α-cristobalite SiO₂(101) with 4.9 single Si-OH groups per nm², reaction Hf-O-H* + InMe3 → Hf-O-InMe2* + CH4 (next cycle's ligand exchange; following O-H* + HfCl4 → O-HfCl3* + HCl and then O-HfCl3* + H2O → O-HfCl2(OH)* + HCl and then O-HfCl2(OH)* + H2O → O-HfCl(OH)2* + HCl and then O-HfCl(OH)2* + H2O → O-Hf(OH)3* + HCl; the grafted Hf is bonded to one O and one OH of the surface), 1.63 nm² supercell by rev-vdW-DF2//r²SCAN+rVV10 (remark: not checked against measurements) => adsorption energy before reaction (negative if bound) -0.72 eV, energy change on going from the separated reactants to the separated products -1.42 eV, energy change from the separated reactants to the separated products, at the energetically preferred site found -1.55 eV, reaction energy from separated reactants to adsorbed products, before desorption -1.52 eV, desorption energy of the gaseous product 0.09 eV
clean GaN(10-10), reaction C3H8(g) → CH(CH3)2* + H* (dissociative adsorption; CH(CH3)2 goes to the Ga atom and H to the N atom) at two bonded surface atoms (bare Ga and bare N), 1.32 nm² cell by ωB97M-V//r²SCAN+rVV10 (remark: not checked against measurements) => adsorption energy before reaction (negative if bound) -0.59 eV, energy of reaction, from isolated reactants to product -1.87 eV
hydroxylated α-Al2O3(0001), with 15.3 bridging OH per nm², reaction O-AlMe2* + O → O-AlMe(CH2)* + OH (hydrogen abstraction by a radical; following O-H* + AlMe3 → O-AlMe2* + CH4; the grafted Al is bonded to one O and one OH of the surface), 1.37 nm² cell by HSE06-D3(BJ)//r²SCAN+rVV10 (remark: not checked against measurements) => adsorption energy before reaction (negative if bound) -0.06 eV, energy change on going from the separated reactants to the separated products -0.16 eV, energy change from the separated reactants to the separated products, at the energetically preferred site found -0.20 eV, reaction energy from separated reactants to adsorbed products, before desorption -0.56 eV, desorption energy of the gaseous product 0.41 eV
Si(110) surface with its remaining dangling bonds terminated by H, reaction AsH2C(CH3)3(g) → AsHC(CH3)3* + H* (dissociative adsorption) at two bonded surface atoms (bare Si and bare Si), 1.25 nm² supercell by r²SCAN+rVV10 (remark: not checked against measurements) => adsorption energy before reaction (negative if bound) -1.25 eV, energy of reaction, from isolated reactants to product -2.33 eV, energy change from the separated reactants to the product, at the best site located -2.71 eV
bare monoclinic HfO2(-111), etch step CF4(g) → CF3 (on 1 O) + F (on 1 Hf) (CF4 breaking its C-F bond), 1.31 nm² cell by RPBE//r²SCAN+rVV10 (remark: not checked against measurements) => adsorption energy before reaction (negative if bound) 0.28 eV, reaction energy referenced to the separated reactants -1.07 eV
Cl-covered Ge(111), reaction SiH2Cl2(g) + Cl* → H* + SiHCl3(g) (exchange with a surface group; the two bonds swap partners) at a surface Ge atom, 1.25 nm² supercell by r²SCAN+rVV10 (remark: not checked against measurements) => adsorption energy before reaction (negative if bound) -0.24 eV, energy change on going from the separated reactants to the separated products -0.34 eV, reaction energy from separated reactants to adsorbed products, before desorption -0.62 eV, desorption energy of the gaseous product 0.28 eV
H-covered 4H-SiC(0001̄) with bilayer steps, apart from the reacting sites, reaction SiHCl3(g) → SiCl3* + H* (dissociative adsorption; SiCl3 goes to the C atom and H to the Si atom) at an atom of a step's edge and a top atom bonded to it (bare Si and bare C), 2.62 nm² supercell by rev-vdW-DF2//r²SCAN+rVV10 (remark: not checked against measurements) => adsorption energy before reaction (negative if bound) -0.47 eV, energy of reaction, from isolated reactants to product -3.05 eV
AlN(101̄0) terminated by Al–NH₂ and N–H groups (one per surface Al and N, respectively), reaction N-AlMe2* + H → N-AlMe(CH2)* + H2 (hydrogen abstraction by a radical; following N-H* + AlMe3 → N-AlMe2* + CH4; the grafted Al is bonded to one N and one NH2 of the surface), cell area 0.93 nm² by HSE06-D3(BJ)//r²SCAN+rVV10 (remark: not checked against measurements; no other adsorption site was searched) => reactant adsorption energy (negative if bound) 0.01 eV
H-passivated Si(001)-2×1, except at the reaction site, with a single subsurface P atom just below that site, reaction Ge2H6(g) → GeH3* + GeH3* (dissociative adsorption) at the two atoms of one dimer (bare Si and bare Si), 2.36 nm² supercell by HSE06-D3(BJ)//r²SCAN+rVV10 (remark: not checked against measurements) => adsorption energy before reaction (negative if bound) -0.65 eV
clean tetragonal SrTiO₃(001) with SrO as the outermost layer, etch step CH3F(g) → CH3 (on 1 O) + F (on 2 Sr) (CH3F breaking its C-F bond), 1.21 nm² supercell by r²SCAN+rVV10 (remark: not checked against measurements) => adsorption energy before reaction (negative if bound) -0.45 eV, reaction energy referenced to the separated reactants -1.71 eV
unpassivated RuAl(110) surface, etch step HCl(g) → Cl (on 2 Ru) + H (on 2 Ru) (HCl breaking its H-Cl bond), 1.00 nm² supercell by RPBE//r²SCAN+rVV10 (remark: not checked against measurements; its electronic state is in doubt; r2SCAN+rVV10's magnetism here may be an artefact) => adsorption energy before reaction (negative if bound) 0.01 eV
bare AlAs(110), reaction SiH4(g) → SiH3* + H* (dissociative adsorption; SiH3 goes to the As atom and H to the Al atom) at two bonded surface atoms (bare Al and bare As), cell area 1.36 nm² by RPBE//r²SCAN+rVV10 (remark: not checked against measurements) => reactant adsorption energy (negative if bound) 0.03 eV, reaction energy ΔEr with respect to the isolated reactants -0.11 eV
Au (111) surface, no adsorbates, etch step CHF3(g) → CHF2 (on 1 Au) + F (on 2 Au) (CHF3 breaking its C-F bond), 1.16 nm² supercell by rev-vdW-DF2//r²SCAN+rVV10 (remark: not checked against measurements) => adsorption energy before reaction (negative if bound) -0.14 eV, reaction energy referenced to the separated reactants 1.45 eV
clean surface of amorphous InGaZnO₄, etch step HF(g) → F (on 1 Ga) + H (on 1 O) (HF splitting its H-F bond, starting over Ga and O), 1.16 nm² supercell by HSE06-D3(BJ)//r²SCAN+rVV10 (remark: not checked against measurements; one patch of a glass that a learned potential made) => adsorption energy before reaction (negative if bound) -0.45 eV, reaction energy referenced to the separated reactants -1.69 eV
hydroxylated monoclinic ZrO₂(1̄11) surface bearing 4.5 bridging OH/nm², etch step *Zr + *OH + HF(g) → *Zr-F + H2O(g) (HF turning OH into H2O), 1.33 nm² supercell by ωB97M-V//r²SCAN+rVV10 (remark: not checked against measurements) => adsorption energy before reaction (negative if bound) -0.90 eV, energy change of reaction, separated reactants to products after desorption -0.47 eV, reaction energy from the separated reactants to the adsorbed products, before desorption -1.73 eV, product desorption energy 1.26 eV
clean Si(001)-(2×1), reaction GeH4(g) → GeH3* + H* (dissociative adsorption) at the two atoms of one dimer (bare Ge and bare Ge), 2.36 nm² supercell by r²SCAN+rVV10 (remark: not checked against measurements) => adsorption energy before reaction (negative if bound) -0.45 eV, energy of reaction, from isolated reactants to product -1.77 eV
hydroxylated wurtzite ZnO(0001), with 5.6 bridging OH per nm², reaction O-H* + InMe3 → O-InMe2* + CH4 (first ligand exchange), 1.08 nm² cell by r²SCAN+rVV10 (remark: not checked against measurements; the polar slab has an unscreened field) => adsorption energy before reaction (negative if bound) -1.37 eV, energy change on going from the separated reactants to the separated products -1.98 eV, energy change from the separated reactants to the separated products, at the energetically preferred site found -2.04 eV, reaction energy from separated reactants to adsorbed products, before desorption -2.25 eV, desorption energy of the gaseous product 0.27 eV
bare InP(110), reaction H2S(g) → SH* + H* (dissociative adsorption; SH goes to the In atom and H to the P atom) at two top atoms that surface each other across a trough (bare In and bare P), cell area 1.47 nm² by RPBE//r²SCAN+rVV10 (remark: not checked against measurements) => reactant adsorption energy (negative if bound) -0.32 eV, reaction energy ΔEr with respect to the isolated reactants -0.38 eV
Mo(110), with half a layer of O in threefold hollows (2×1), etch step *Mo + *OH + HBr(g) → *Mo-Br + H2O(g) (HBr turning OH into H2O; once the site has reacted with 1 HBr), 1.12 nm² supercell by RPBE//r²SCAN+rVV10 (remark: not checked against measurements) => adsorption energy before reaction (negative if bound) 0.13 eV, energy change of reaction, separated reactants to products after desorption -0.73 eV, most favorable ΔEr among the sites examined, with reactants and products both at infinite separation -0.90 eV